First-principles data

Li1 Mg1 Sn2 Sr1 (I$\bar{4}$m2) by r2SCAN => ⟨q$_{Bader}$⟩(Li) 0.85 e, ⟨q$_{Bader}$⟩(Sr) 1.40 e, ⟨q$_{Bader}$⟩(Mg) 1.43 e, ⟨q$_{Bader}$⟩(Sn) -1.84 e
Al2Te3 (R3) by r2SCAN+rVV10 => ⟨q$_{Bader}$⟩(Al) 1.94 e, ⟨q$_{Bader}$⟩(Te) -1.30 e
RbSmHgTe3 (Cmcm) by r2SCAN+rVV10 => ⟨q$_{Bader}$⟩(Rb) 0.80 e, ⟨q$_{Bader}$⟩(Sm) 1.78 e, ⟨q$_{Bader}$⟩(Hg) 0.00 e, ⟨q$_{Bader}$⟩(Te) -0.86 e
Pd3Pt4In (C2/m) by r2SCAN => ⟨q$_{Bader}$⟩(Pd) 0.04 e, ⟨q$_{Bader}$⟩(Pt) -0.30 e, ⟨q$_{Bader}$⟩(In) 1.07 e